Calculated properties

[DFT-r2SCAN] Re7CoN2 (Pmm2, No. 25): mean atomic volume = 12.4 Å³/atom
[DFT-r2SCAN] BaPd5Sb3 (Cmcm, No. 63), NSP calculation: formation energy per atom = -0.69 eV atom⁻¹